Simulation summary

Crystal, Symmetry, Case, Functional, Remark, Result
the gas-phase reaction HfCl(OMe)3 → Hf(OMe)3 + Cl, -, -, r2SCAN-D4//PBE0-D3(BJ), not checked against measurements, bond dissociation enthalpy at 298 K 516.1 kJ/mol
beta-Si3N4, P63/m, "Au on Si's site, charge -2, spin 1/2, about C1 symmetry", HSE06, -, net spin on all the Au atoms 0.48 electrons; net spin on all the N atoms 0.48 electrons; net spin on all the Si atoms 0.04 electrons
amorphous Ta2O5 film surface with an areal OH density of 4.7/nm², -, "tricarbonyl(trimethylenemethane)ruthenium adsorbed, slab cell with a surface area of 1.27 nm²", r2SCAN+rVV10, not checked against measurements; one patch of a glass that a learned potential made; the slab has a lower form, molecular adsorption energy (negative if bound) -0.96 eV
clean TiN(100), -, "C atom (bonded to 3 H and N; one of 8 alike) of intact adsorbed Hf(NMe2)4, θ = 0.86 nm⁻²", r2SCAN+rVV10, -, shortest bond length C-H 1.09 Å; longest bond length C-H 1.10 Å; bond length C-N 1.46 Å; height above the adsorbate-free surface's top heavy atom 3.0 Å
atomic N adsorbate on the Si termination of IrSi(011) (b < a < c), -, -, RPBE//rev-vdW-DF2, the same calculation in rev-vdW-DF2 missed its lab check, formation energy (against NH3(g) and H2(g)) 1.93 eV
a-GaZnO (Ga:Zn = 1:1), -, "Ga atom (neighbours O at 1.85, 1.85 and 1.85 Å; nearest metal Ga at 2.80 Å; 1.7 Å from the defect) with the most spin in its sphere at an O vacancy (charge +1; the missing O was bonded to 2 Ga and 2 Zn; nearest metals Ga at 1.7 Å, Zn at 2.0 Å, Ga at 2.5 Å, Zn at 2.7 Å and Zn at 2.9 Å)", LAK on r2SCAN geometries, a learned potential made the glass; this form is never the stable one in HSE06, net s spin on the atom (in its PAW sphere) 0.099 electrons; net p spin on the atom (in its PAW sphere) 0.104 electrons; net d spin on the atom (in its PAW sphere) 0.004 electrons
gas-phase reaction W(OH)2⁻ → W(OH) + OH⁻, -, -, ωB97M-V//ωB97X-D3(BJ), not checked against measurements; a ground state's spin is unsure, dissociation energy at 0 K 4.09 eV
wurtzite GaN with Sc on 37.5% of the cation sites, -, "stress-free, one quasi-random Ga30Sc18N48 cell, uniform polarization reversal through the layered hexagonal structure", r2SCAN+rVV10, -, volume per cation site (at the transition state) 23.60 Å³; c/a ratio (at the transition state) 1.306; theoretical band gap (at the transition state) 2.1 eV
"(110) facet of CoAl, Al/Co-terminated, with adsorbed N(CH3)2", -, lateral cell area: 0.91 nm², rev-vdW-DF2, not checked against measurements; the program warned about an electronic state, "mean formation energy per adsorbate (5.5 per nm², against CH4(g), NH3(g) and H2(g)) 1.76 eV"
surface-bound CHCHCH on silicon-terminated CoSi2(111), -, -, rev-vdW-DF2, -, shortest bond from adsorbate C to surface Si 1.87 Å; shortest bond from adsorbate C to surface Co 2.06 Å; longest C-H bond length within the adsorbate 1.10 Å; longest C-C bond length within the adsorbate 1.44 Å
amorphous SiO2 with 4.1 Si-CH3 per nm², -, "etch step (*O)3Si(CH3) + H2O(g) → (*O)3Si(OH) + CH4(g) (H2O replacing CH3), at the Si that starts bonded to O at 1.61, O at 1.64, O at 1.66 and C at 1.84 Å, whose 1.84 Å bond breaks, 1.45 nm² cell", transition-state theory on rev-vdW-DF2//r2SCAN+rVV10, r2SCAN+rVV10 missed its lab check on barriers; may include the release of crowding strain; one patch of a glass that a learned potential made; one site of one small amorphous model, "log10 of the rate of crossing the barrier in s⁻¹ (from the gas at 1 Torr, per free site, 25 °C) -26.6; log10 of the rate of crossing the barrier in s⁻¹ (from the gas at 1 Torr, per free site, 250 °C) -14.4; log10 of the rate of crossing the barrier in s⁻¹ (from the gas at 1 Torr, per free site, 600 °C) -7.7; log10 of the rate constant of crossing the barrier in s⁻¹ (from the adsorbed state, 25 °C) -22.9; log10 of the rate constant of crossing the barrier in s⁻¹ (from the adsorbed state, 250 °C) -8.3; log10 of the rate constant of crossing the barrier in s⁻¹ (from the adsorbed state, 600 °C) -0.6"
CF2 adsorbed on bare GaN(10-10), -, "coverage 1.01 per nm², intact", r2SCAN+rVV10, a bond of the surface opens, deformation energy of the surface 2.04 eV; deformation energy of the adsorbate 0.18 eV; interaction energy of the deformed adsorbate and surface -4.91 eV; nonlocal dispersion term of the adsorption energy -0.19 eV; zero-point energy change on adsorption 0.11 eV; highest harmonic wavenumber of the adsorbate 1159 cm-1
Si(111) with one H on each top Si atom, -, "etch step (*Si)SiF3 + HF(g) + H2O(g) → *SiH + H2O(g) + SiF4(g) (HF breaking the last Si-Si back bond, with H2O as the proton's relay; once the site has reacted with 2 HF), A = 1.15 nm² per surface cell", rev-vdW-DF2//r2SCAN+rVV10, not checked against measurements; the product probably lies well above its usual form, reaction energy (from the separated reactants to the separated products) -0.89 eV
O interstitial in a TiN(001)/monoclinic HfO2(010)/TiN(001) stack, -, "in m-HfO2, 4.1 Å from the electrode surface plane at interface 1, areal density 9.4×10¹³ cm⁻²", LAK, one site in one model; includes another atom's leaving its site; includes a wider rearrangement of the stack; only its sign was checked against measurements, shift of the electron barrier (positive if the effective work function rises) 0.74 eV
a-InZnO (In:Zn = 2:1), -, "O atom (bonded to 2 In and 2 Zn at 1.96 to 2.20 Å), quenched sample no. 1, free of defects", LAK on r2SCAN geometries, such values missed their lab check; a learned potential made the glass, quadrupole coupling C_Q of ¹⁷O -0.84 MHz
the Σ13 (320)[001] symmetric tilt grain boundary in diamond-cubic Ge, -, -, r2SCAN, not checked against measurements, "work of separation to the crystal's plain, relaxed faces 1.86 J/m²; work of cleaving the perfect crystal on the boundary's planes 2.40 J/m²"
GaN capped with SiO2 on its polar surfaces, -, Ga atom (bonded to 3 N at 1.97 to 2.10 Å and 1 Ga at 2.67 Å; 1.8 Å from the defect's centre; 5.8 Å into the GaN from the interface at the Ga face (0001) of GaN) at an N vacancy (charge -1; 5.9 Å into the GaN from the interface at the N face (000-1) of GaN) in a stack, HSE06, one small model of the interface, intrinsic-atomic-orbital (IAO) charge of Ga (ground state) 0.55 e
the gas-phase dissociation NiPr2⁺ (rearranged) → CH3CHNCH(CH3)2⁺ + CH3, -, parent molecule: diisopropylaminyl radical, ωB97M-V//ωB97X-D3(BJ), not checked against measurements, dissociation energy at 0 K 4.16 eV
α-Al2O3, R-3c, "interstitial O next to interstitial O, in its lowest form at each charge", HSE06, the supercell may bias an open shell's anisotropy; not checked against measurements, "lowest principal value of the elastic dipole (positive if it expands the crystal) (charge +1, Fermi level at the valence band top) 25.8 eV; middle principal value of the elastic dipole (positive if it expands the crystal) (charge +1, Fermi level at the valence band top) 31.2 eV; highest principal value of the elastic dipole (positive if it expands the crystal) (charge +1, Fermi level at the valence band top) 40.4 eV"
"hydroxylated monoclinic HfO2(-111) surface (2.3 terminal OH/nm², 2.3 bridging OH/nm²)", -, "Cl atom (in Cl3Si; bonded to Si) of the adsorbed product of the step O-H* + SiCl4 → O-SiCl3* + HCl, θ = 0.76 nm⁻²", r2SCAN ΔSCF on r2SCAN+rVV10 geometries, not checked against measurements; the product may have lower forms, core-level Cl 2p3/2 binding-energy shift (relative to Cl bonded to Si in gaseous SiCl4) -3.27 eV; initial-state part of the Cl 2p3/2 shift (relative to Cl bonded to Si in gaseous SiCl4) -2.10 eV; final-state (screening) part of the Cl 2p3/2 shift (relative to Cl bonded to Si in gaseous SiCl4) -1.17 eV
In-doped wurtzite AlN with In on 8.33% of cation sites, -, "zero stress, one Al44In4N48 special quasirandom structure (SQS)", HSE06, the same calculation in r2SCAN+rVV10 missed its lab check, electromechanical coupling kt² 6.4 %
a free-standing (001) film of 6 cation layers cut from antipolar orthorhombic (Pbca) ZrO2, -, "indexed on a 10.1 × 5.3 × 5.1 Å cell, at +3% biaxial strain, bare", r2SCAN+rVV10, the same calculation in HSE06 missed its lab check; the k-mesh can miss a band edge, "ionisation energy (from the bulk band edge, mean of both faces) 8.09 eV"
3C-SiC (F-43m) with B on 3.7% of the Si sites (1.8×10²¹ cm⁻³), -, "periodic array of neutral dopants, at the undoped r2SCAN lattice, no spin-orbit coupling", HSE06 on r2SCAN geometries, this method missed its lab check, theoretical change in the band gap (undoped host with as many holes in jellium) -0.016 eV; optical effective mass (undoped host with as many holes in jellium) 0.676 m_e; unscreened plasma energy (undoped host with as many holes in jellium) 1.91 eV
wurtzite Al0.67Sc0.33N with Zn on 2.08% of the cation sites and O on 2.08% of the anion sites, -, "stress-free, one quasi-random Al31Sc16ZnN47O cell", r2SCAN+rVV10, -, static permittivity perpendicular to c (at fixed strain) 9.42; static permittivity along c (at fixed strain) 13.87